Computed values

r²SCAN+rVV10 run on Ruddlesden-Popper dibarium stannate finished: D_calc = 6.68 g/cm³, signed distance to the hull of all other phases (positive above) = -28 meV per atom, cohesive energy = 5.46 eV per atom [lab value: Ba2SnO4 (I4/mmm): density 6.4 g/cm³ (nanostructure, experimental, nanocrystalline powder, hydrostatic in toluene)]
r²SCAN+rVV10 run on LuIn5P6S24 (No. 81), non-spin-polarized finished: D_calc = 3.24 g/cm³, cohesive energy = 3.71 eV per atom
r2SCAN run on LiLa2Mg3 (No. 194) finished: D_calc = 3.53 g/cm³, signed distance to the hull of all other phases (positive above) = 36 meV per atom, cohesive energy = 2.51 eV per atom, density of states at the Fermi level = 0.95 per eV per atom
r2SCAN run on CeNiC2 (Amm2) finished: D_calc = 7.02 g/cm³, signed distance to the hull of all other phases (positive above) = -46 meV per atom, cohesive energy = 6.30 eV per atom
PBEsol run on K2NbVO6 (C2/m) finished: D_calc = 3.41 g/cm³
r2SCAN run on Ra2Pd (No. 205) finished: D_calc = 6.85 g/cm³, signed distance to the hull of all other phases (positive above) = 68 meV per atom, cohesive energy = 2.67 eV per atom, density of states at the Fermi level = 0.26 per eV per atom
r²SCAN+rVV10 run on CsRbPtP2 (Cmcm) finished: D_calc = 5.26 g/cm³, signed distance to the hull of all other phases (positive above) = 31 meV per atom, cohesive energy = 3.61 eV per atom
r2SCAN run on LiNiGa2 (Fm-3m) finished: D_calc = 6.84 g/cm³, cohesive energy = 3.36 eV per atom, density of states at the Fermi level = 0.23 per eV per atom